Calculated properties

Crystal  Symmetry  System  Functional  Remark  ω_max(Γ) [cm^-1]
Ag3Au  I4/mmm, No. 139  -3% (001) biaxial strain  HSE06 hybrid DFT  without LO-TO splitting  154